formula & symmetry & method & remark & heat of formation [eV/atom] \\
\hline
intermetallic Hf2ZrTa3Cr6 & Cmmm & optB88-vdW & doubtful: it includes the strain energy of another functional's geometry & 0.10 \\
RhPt2NiAl4 & Cmmm & DFT-PBEsol & - & -0.90 \\
TiPdPtTe3Se3 & R3 & PET-OMAD-S (machine-learned potential) & doubtful: it includes the strain energy of another functional's geometry & -0.46 \\
P2Se3 & P-3m1 & optB88-vdW & - & 0.02 \\